Computed values

[r2SCAN] Lu6Zr13N20 (space group R-3m), (0001) surface: surface energy γ = 0.46 J m⁻²
[r2SCAN] Lu5W2N5 (space group I4/mmm), (001) surface: surface energy γ = 1.43 J m⁻²
[r2SCAN] Co18Au20Ge3(001) surface (space group I4/mmm): surface energy γ = 0.93 J m⁻²
[r²SCAN+rVV10] Si3C3H (space group R-3m): crystal density = 2.81 g/cc, signed distance to the hull of all other phases (positive above) = 48 meV/atom, cohesive energy Ec = 5.95 eV/atom
[r2SCAN] Cs3Bi7O9Te3 (space group P63cm): crystal density = 5.51 g/cc, signed distance to the hull of all other phases (positive above) = 76 meV/atom, cohesive energy Ec = 3.41 eV/atom
[r2SCAN] Mn2TiO6 (space group Pnnm): magnetic moment = 0.00 Bohr magnetons per atom
[HSE06] BiMgSbO6 (space group P42nm): formation energy from the elements = -1.48 eV/atom
[r²SCAN+rVV10] Ag8Cd3MnGe4Te8Se8 (space group C2) (remark: the magnetic order is undecided): magnetic moment = 0.16 Bohr magnetons per atom
[HSE06] Ag2BeSiSe2S2 (space group C2): computed smallest direct gap = 2.99 eV
[r²SCAN+rVV10] Sr2MnGeO6 (space group Fm-3m): surface energy weighted by Wulff facet area fractions = 1.41 J m⁻², flatness of the equilibrium crystal shape = 1, elongation of the crystal's equilibrium form = 1, sphericity Ψ of the equilibrium particle shape = 0.96, energy of formation of a 5 nm nanocrystal = -2.480 eV/atom
[RPBE] Pt14CuGe(101) surface (space group P4/mmm): S adsorption energy (RPBE) = -1.66 eV
[r2SCAN] Co9Pd2Al5Te2 (space group I4/mmm): formation energy from the elements = -0.25 eV/atom